Simulation summary

formula; system; functional; remark; ⁷¹Ga NMR quadrupolar coupling parameter C_Q [MHz]
amorphous In-Ga mixed oxide with a molar In-to-Ga ratio of 1:5; Ga atom (bonded to 4 O at 1.82 to 1.85 Å), defect-free, melt-quenched sample 8; r²SCAN with semicore states; "such values missed their lab check; a learned potential made the glass"; -11.4